At the scalar-relativistic Hartree-Fock level, a single gas-phase pair of neutral Ag and Pt atoms (lowest electronic state found, head-on collision, by centre-of-mass energy) (remark: not checked against measurements; lacks spin-orbit coupling, which matters here) shows a minimum internuclear distance at a collision energy of 1 eV of 2.165 Å, a minimum internuclear distance at a collision energy of 3 eV of 2.018 Å, a minimum internuclear distance at a collision energy of 10 eV of 1.781 Å, a minimum internuclear distance at a collision energy of 30 eV of 1.529 Å and a minimum internuclear distance at a collision energy of 100 eV of 1.239 Å.

According to r2SCAN+rVV10, La-Mo co-doped Pbcn HfO2 (6.25 cat.% La, 3.12 cat.% Mo) (stress-free, one quasi-random Hf29La2MoO64 cell) has an ECN(La) of 6.4, a mean bond distance of La to its bonded neighbours of 2.387 Å, an ECN(Hf) of 5.8, a mean bond distance of Hf to its bonded neighbours of 2.084 Å, an ECN(Mo) of 5.2 and a mean bond distance of Mo to its bonded neighbours of 1.897 Å.

According to RPBE on r2SCAN geometries, Si diffusion via vacancies in ScAl3 in Pm-3m, no. 221 (on Al's site, paired with a vacancy of Al) (remark: not checked against measurements) has a solute–vacancy binding energy (positive = attractive) of 0.18 eV.

At the optB88-vdW//r2SCAN+rVV10 level, the reaction [C4H9S]* + Ru(dmbd)(CO)3 → [C4H9S]Ru(dmbd)(CO)2* + CO (Ru(dmbd)(CO)3 = tricarbonyl(2,3-dimethylbutadiene)ruthenium) at a full inhibitor layer of butanethiol (bound by BuSH → C4H9S* + ½ H2; 5.6 per nm²), less one molecule per cell, on bare TiN(100) slab (1.78 nm² cell) (remark: not checked against measurements; from a constrained structure, not a true saddle; the reference layer relaxed to a lower form) shows an ETS relative to the separated reactants of 2.14 eV.

At the harmonic transition-state theory on RPBE//rev-vdW-DF2 level, the reaction Al(Me-amd)* → Al* + Me-amd* on Ru(10-15) (Me-amd: N,N'-dimethylacetamidinate) shows a log10 kf(200 °C) in s⁻¹ of 10.9, a log10 kf(300 °C) in s⁻¹ of 11.3, a log10 kf(400 °C) in s⁻¹ of 11.6 and a log10 kb (s⁻¹ per site, unit coverages) at 300 °C of 7.9.

According to DFT-r2SCAN, the vacancy-H pair (V(Si)–H(i)) in α-quartz SiO2 (charge -1, C1 symmetry, local vibrational mode: the 2nd highest of 3, in a phonon gap) (remark: may depend on the cell's size and k-points) has a fractional contribution to the kinetic energy of the mode from one oxygen atom located 1.06 Å from the defect hydrogen of 0.20, a KE(defect H)/KE(mode) of 0.17, a fraction of the mode's kinetic energy on a nearby O atom of 0.15, a modal KE fraction (nearby Si, higher value of 2) of 0.13 and a normalised kinetic energy distribution (KED) weight of the Si atom contributing less to the mode out of 2 nearby of 0.08.

According to DFT-r2SCAN, the Ti_Al-N_i pair in Al in Fm-3m, no. 225 (108-site supercell, 4.34 Å apart, sharing 1 host neighbour, N beside 4 Al) has a relaxation volume change ΔV_rel on pairing of 0.2 Å^3, a maximum displacement d_max of the host atoms of 0.14 Å, a net Bader charge of titanium of 0.92 e, a d_min(Ti-Al) of 2.72 Å, a displacement of Ti from the ideal lattice site of 0.01 Å and a net Bader charge of nitrogen of -2.46 e.

According to r2SCAN+rVV10, a free-standing (111) slab of polar orthorhombic (Pca21) ZrO2 with 4 cation layers (polar axis c, 1×2 cell, with 1 × (O²⁻ added on the positive face and O²⁻ taken off on the negative face) per 92 Å² cell) (remark: not checked against measurements) has an effective coordination number in cation layer 1, counted from the positively polarized surface of 5.4, an effective coordination number in cation layer 2, counted from the positively polarized surface of 6.8, an effective coordination number in cation layer 3, counted from the positively polarized surface of 6.7 and an effective coordination number in cation layer 4, counted from the positively polarized surface of 5.5.

According to DFT-r2SCAN, an O atom (bonded to 1 In, 2 Ga and 1 Zn; 3.89 Å from the defect) at interstitial H (charge -1; as H on metal; nearest metals Ga at 1.8 Å, In at 2.0 Å, Ga at 2.9 Å, In at 2.9 Å and In at 3.0 Å) in amorphous InGaZnO4 (remark: such values missed their lab check; a learned potential made the glass; usually not the lowest form at this charge) has a ¹⁷O quadrupolar coupling constant C_Q of 3.41 MHz and a quadrupole asymmetry parameter η of 0.35.

At the PBE0-D3(BJ)/SMD//B3LYP-D4 level, the aqueous cleavage of the Si-C bond of Si(OH)2F-CH3 (a cluster model of a low-k organosilicate) by water (3 further explicit waters, in pure water, direct path with no adduct) (remark: this method missed its lab check; the change with temperature is unreliable) shows a log10(k_Eyring/s⁻¹) per bond at 80 °C in pure water of -15.0 and a log10(k_Eyring/s⁻¹) per bond at 160 °C in pure water of -11.6.

According to LAK on r2SCAN geometries, an In atom (neighbours O at 2.07, 2.11, 2.12, 2.20 and 2.37 Å; nearest metal Zn at 3.02 Å; 2.43 Å from the defect) at an O vacancy (charge +1; the missing O was bonded to 4 In; nearest metals In at 1.9 Å, In at 2.2 Å, In at 2.3 Å, In at 2.4 Å and Ga at 3.4 Å) in amorphous In-Ga-Zn oxide (In:Ga:Zn = 3:1:2) (remark: a learned potential made the glass; it may ionize in a larger cell) has a Ns↑ − Ns↓ in the atom's PAW sphere of 0.008 electrons, a p component of the local spin magnetization in the PAW sphere of 0.004 electrons and a d component of the site-projected spin magnetisation (PAW sphere) of 0.005 electrons.

According to DFT (LDA), Lu-substituted AlN in the rocksalt structure (Lu cation-site fraction 25%) (stress-free, one quasi-random Al36Lu12N48 cell) (remark: not checked against measurements) has a unit-cell edge length a of 4.224 Å.

According to transition-state theory on optB88-vdW//r2SCAN+rVV10, tetrakis(dimethylamido)hafnium adsorbed on a full inhibitor layer of bis(dimethylamino)dimethylsilane (bound by SiMe2(NMe2)2 + H* → SiC4H12N* + C2H7N; 2.0 per nm²) on a-TiO2 with a surface OH coverage of 4.1 per nm² (1.46 nm² cell, gas at 10 Pa) (remark: not checked against measurements; one patch of a glass that a learned potential made; with estimated vibrations) has a log10 of the equilibrium site occupancy (fraction of sites) by the intact molecule at 250 °C, neglecting reactions of -4.9.

At the ωB97M-V//ωB97X-D3(BJ) level, Cl⁺ elimination from PFCl⁺ in vacuum to yield PF (remark: not checked against measurements) shows an energy change on dissociation at 0 K of 8.00 eV.

According to HSE06 ΔSCF on r2SCAN geometries, the Si-vacancy pair (Si(Hf)–V(O)) in ordered Hf0.5Zr0.5O2 in Pc, no. 7 (polar orthorhombic phase, Hf and Zr in alternate (001) planes, charge 0, on the O site with 2 Hf at 2.04 to 2.13 Å and 1 Zr at 2.17 Å, atom: Hf with 6 O at 2.01 to 2.26 Å and 1 Si at 2.92 Å, 2.2 Å from the defect) (remark: such values missed their lab check, which had only other elements; the frozen core may make Hf's shifts 10 to 20% too large) has a ΔEB(Hf 4f) relative to the perfect crystal of 0.03 eV.

According to r2SCAN+rVV10, a surface Zn atom (bonded to 3 O, and to Cl of the adsorbate; 0.1 Å below the adsorbate-free surface's top heavy atom) beside the adsorbed product of the step MoO2Cl2 → MoO2Cl* + Cl* on clean (10-10) surface of wurtzite ZnO (coverage 0.75 per nm²) (remark: the product may have lower forms) has a minimum bond distance r_min(Zn–O) of 1.85 Å, a largest bond length d(Zn–O) of 2.01 Å and a distance from surface Zn to the bonded Cl atom of the adsorbate of 2.35 Å.